First-principles data

HSEsol predicts that Ge2BiSbTe4Se in Cm (remark: doubtful: it includes the strain energy of another functional's geometry) has an energy of mixing from Ge2BiSbTe5 and Ge2BiSbSe5 in the Cm structure of 1.800 meV/atom.